Computed values

r²SCAN gives an Os_Fe center in VFeIrPt [Pmmm, no. 47] (1 in 8) (remark: doubtful) a substitution energy of 0.63 eV. r²SCAN gives a Nb_Zr center (site 2 of 2) in Hf2Zr3CrN6 [P-3m1, no. 164] (1 in 9) an electronic DOS in a window of about ±0.4 eV centered on the Fermi energy of 0.307 states/eV per atom, a spin polarization near the Fermi level of -9.15 %, a net magnetic moment of the simulation cell (spin only) of 5.789 μ_B and a maximum site-projected spin moment of 2.223 μ_B. r²SCAN predicts that a (111)-oriented surface of Mg2Si [Fm-3m, no. 225] (14.6 Å film) has an average nearest-neighbor distance of 2.712 Å, a geometric slab thickness excluding atomic radii of 12.41 Å and a shortest interatomic distance of 2.669 Å. r²SCAN gives N substituting for O in CuAuO2 [P63/mmc] (1 in 16) a substitution energy of 3.17 eV. N12 predicts that SrSn2Te3 [C2/m, no. 12] has a volume of 33.5 A^3/atom. r²SCAN gives a Hg_In center in Ba2InReO6 [Fm-3m, no. 225] (1 in 4) an electronic DOS in a window of about ±0.4 eV centered on the Fermi energy of 0.283 states/eV per atom, a spin polarization near the Fermi level of 97.95 %, a net magnetic moment of the simulation cell (spin only) of 6.997 μ_B and a maximum site-projected spin moment of 1.770 μ_B. r²SCAN predicts that InAl2As2Sb [I-4m2, no. 119] has a lattice constant a of 4.230 Å and a c of 17.97 Å. r2SCAN+D3(BJ) gives a (010)-oriented surface of Pd5Se [C2/m, no. 12] (4.3 Å film) an electronic DOS in a window of about ±0.2 eV centered on the Fermi energy of 0.849 states/eV per atom. GAM gives a (010)-oriented surface of PrIrGe [Pnma, no. 62] (4.4 Å film) a calculated E_gap of 0.00 eV. HSE06 gives a Vac_Sc× center (11-fold site) in Sc8Te [P-62m, no. 189] (27-atom cell) an electronic DOS in a window of about ±0.4 eV centered on the Fermi energy of 0.722 states/eV per atom. HSE06 gives the (110) surface of AuAg4 [I4/m] (13.6 Å film) (remark: doubtful) a WF of 4.04 eV. HSE06 predicts that Co3Pt3Ni2 [Immm, no. 71] (remark: doubtful: it includes the strain energy of another functional's geometry) has a formation energy from the elements of -0.34 eV atom⁻¹. PBEsol gives CoCuAgAl2 [Cmcm, no. 63] a calculated density of 6.765 g/cm³, an average nearest-neighbor distance of 2.636 Å, a lattice constant a of 3.837 Å, a unit-cell parameter b of 18.95 Å, a c of 3.839 Å and a mean separation ⟨d⟩ between copper and its 12 closest neighbors of 2.677 Å. SOGGA predicts that La2Zn4Ga3Sn [C222, no. 21] has an electronic DOS in a window of about ±0.4 eV centered on the Fermi energy of 0.280 states/eV per atom. SOGGA predicts that the (10-10) surface of Au7In6Sb2 [P-3m1] (7.9 Å film) has a WF of 4.43 eV. HSE06 predicts that a neutral Ta-on-Ru antisite (next to 4 Nb, 6 Ru and 4 Ta) in Ta2Nb3Ru5 [P2/m] (30-atom cell, from the pure elements) (remark: doubtful: it includes the strain energy of another functional's geometry) has a defect formation enthalpy ΔHf of 2.09 eV. LDA predicts that a Si_Co× center (next to 4 Co and 4 Si) in Co3Si [Fm-3m, no. 225] (32-atom cell) has an electronic DOS in a window of about ±0.4 eV centered on the Fermi energy of 1.302 states/eV per atom, a spin polarization near the Fermi level of -52.37 %, a net magnetic moment of the simulation cell (spin only) of 21.41 μ_B and a maximum site-projected spin moment of 1.321 μ_B. r²SCAN gives HfNiGe [Pnma, no. 62] a volume of 15.1 A^3/atom. PBEsol gives In [P6_3/m, no. 176] an electronic DOS in a window of about ±0.4 eV centered on the Fermi energy of 0.483 states/eV per atom. WC gives the (110) surface of La2AuGe [Fm-3m] (10.5 Å film) an electronic DOS in a window of about ±0.2 eV centered on the Fermi energy of 1.000 states/eV per atom. PBEsol gives a Ca_i× center in Ca2Ru2O7 [Imma, no. 74] (44-atom cell) (remark: doubtful) an electronic DOS in a window of about ±0.4 eV centered on the Fermi energy of 0.426 states/eV per atom, a spin polarization near the Fermi level of 5.14 %, a net magnetic moment of the simulation cell (spin only) of 4.484 μ_B and a maximum site-projected spin moment of 1.200 μ_B. LDA gives a S_As center (site 1 of 2) in In3PAsSb [Pm, no. 6] (1 in 4) (remark: doubtful: it includes the strain energy of another functional's geometry) a substitution energy of -0.29 eV. optB88-vdW predicts that a Br_Te center (site 3 of 4) in W3MoSe4Te4 [Pm, no. 6] (12.5% Br) has an electronic DOS in a window of about ±0.4 eV centered on the Fermi energy of 0.294 states/eV per atom. PBEsol predicts that a (10-10)-oriented surface of Ba2Pd6GaAs [R-3m, no. 166] (7.6 Å film) has a surface formation energy of 0.97 J m⁻².